Compound; Symmetry; System; Theory; Result
Mn2BeAs2; P42/nmc; couplings: orders-hse06, transition: Néel, kelvin: 300; UppASD on a fit to orders in HSE06; "frequency of the highest magnons at 300 K 31.1 THz; width of the highest magnons' line at 300 K 3.0 THz; Néel temperature that the spin dynamics takes 536 K"
zinc osmium oxide (ZnOs2O6); P42/mnm, tetragonal; couplings: orders-hse06, transition: Néel, kelvin: 300; UppASD on a fit to orders in HSE06; "frequency of the highest magnons at 300 K 48.2 THz; Néel temperature that the spin dynamics takes 1332 K"
iron osmium oxide (FeOsO4); I41md, tetragonal; couplings: orders-hse06, transition: Néel, kelvin: 300; UppASD on a fit to orders in HSE06; "frequency of the highest magnons at 300 K 44.5 THz; Néel temperature that the spin dynamics takes 1052 K"
strontium iron oxide (SrFe4O7); P-31c, trigonal; couplings: orders-hse06, transition: Néel, kelvin: 300; UppASD on a fit to orders in HSE06; "frequency of the highest magnons at 300 K 28.3 THz; width of the highest magnons' line at 300 K 1.3 THz; Néel temperature that the spin dynamics takes 1043 K"
FeRuO4; I41md; couplings: orders-hse06, transition: Néel, kelvin: 300; UppASD on a fit to orders in HSE06; "frequency of the highest magnons at 300 K 22.1 THz; width of the highest magnons' line at 300 K 1.9 THz; Néel temperature that the spin dynamics takes 605 K"
CuFe2O2F4; P42/mnm, tetragonal; couplings: orders-hse06, transition: Néel, kelvin: 300; UppASD on a fit to orders in HSE06; "frequency of the highest magnons at 300 K 29.7 THz; width of the highest magnons' line at 300 K 9.6 THz; Néel temperature that the spin dynamics takes 374 K"